HSE06 gives Cu3Cr2IrO6 (No. 12) a calculated min. direct gap of 3.19 eV.